DFT results

[GW (G₀W₀@r2SCAN)] Na2Mg(CO3)2 (space group R-3): calculated direct band gap = 8.92 eV, renormalisation factor Z at the valence-band maximum = 0.81, quasiparticle weight at the conduction band minimum = 0.85
[r2SCAN] Ni₃Sc₂Y (space group No. 123): bulk modulus B_0 = 106 GPa
[r2SCAN+rVV10] BaAgCmTe3 (space group Cmcm): net magnetic moment = 0.00 μB per formula unit
[r2SCAN] Be₂Si₂As₃P (space group No. 5): m*_DOS (electrons) = 0.55 m_e, effective density of states in the conduction band at room temperature = 1e+19 per cm³, ΔE to next CB = 0.12 eV, effective hole mass = 0.37 m_e, valence-band density-of-states effective mass = 0.92 m_e, hole effective density of states (Nv) at room temperature = 2.2e+19 per cm³
[r2SCAN] V₃As₂ (space group No. 12): orbital-resolved DOS at E_F for V 3d (eV⁻¹ per V atom) = 0.67, orbital-resolved DOS at E_F for As 4s (eV⁻¹ per As atom) = 0.006, orbital-resolved DOS at E_F for As 4p (eV⁻¹ per As atom) = 0.095
[r2SCAN+rVV10] C32H20Br4N6NiS4 (space group P-1): C–H nearest-neighbor distance = 1.08 Å, C–N nearest-neighbor distance = 1.16 Å, minimum C–C interatomic distance = 1.38 Å, C–S nearest-neighbor distance = 1.73 Å, C–Br nearest-neighbor distance = 1.90 Å, Ni–S nearest-neighbor distance = 2.15 Å
[r2SCAN] Cs2Sb4O11 (space group C2/m): elastic constant C44 = 36.7 GPa, elastic constant C55 = 48.2 GPa, elastic constant C66 = 41.4 GPa, elastic constant C15 = 30.4 GPa, elastic constant C25 = 2.9 GPa, elastic constant C35 = 2.6 GPa
[r2SCAN] Ir₅Ta₃ (space group No. 65): bulk modulus = 307 GPa